Computed values

With r2SCANh, we obtain for monoclinic AlNbO4 a static dielectric constant κ of 12.1. Measurements on AlNbO4 (C2/m) find a static permittivity of 12 (ceramic, microwave frequency).
With r2SCAN, with HSE06's ε∞, we obtain for BaAg(SO4)2 (space group C2/m) a static dielectric constant κ of 8.4.
Calculations on Ag2HgI4 (space group P-42m) with r2SCAN+rVV10 yield a static dielectric constant κ of 9.0.
Calculations on Sr3La4O9 (space group Cc) with HSE06 yield a static dielectric constant κ of 27.0.
Calculations on Be2Ge2AsP3 (space group C2) with r2SCANh yield a static dielectric constant κ of 10.5.
With B3LYP, we obtain for wurtzite ZnO a static dielectric constant κ of 8.8. Measurements on it find a static permittivity of 8.5 (300 K).
Calculations on Ba2YBiO6 (space group R-3) with r2SCAN yield a static dielectric constant κ of 23.6.
With r2SCAN, we obtain for Ga27As25N2 (space group P1) a static dielectric constant κ of 14.7.
With HSEsol, we obtain for Al2SbAs (space group P-4m2) a static dielectric constant κ of 10.9.
Calculations on Ba2Mg(BO3)2 (space group R-3m) with r2SCAN yield a static dielectric constant κ of 11.3.
With r2SCAN0, we obtain for Sr12Al14O33 (space group P1) a static dielectric constant κ of 6.5.
Calculations on langasite-type Sr3Al3NbSi2O14 with r2SCAN0 yield a static dielectric constant κ of 10.8.
With r2SCAN, we obtain for TiSnO4 (space group I41md) a static dielectric constant κ of 98.7.
With r2SCAN+U, with HSE06's ε∞, we obtain for Ni2FeSbO6 (space group R3) a static dielectric constant κ of 12.6.
Calculations on CuCd2GaTe4 (space group I-4) with r2SCAN+rVV10 yield a static dielectric constant κ of 12.0.
Calculations on monoclinic ZrO2 (space group P21/c) with r2SCANh yield a static dielectric constant κ of 19.3. Measurements on ZrO2 (P21/c) find a static permittivity of 25 (monoclinic).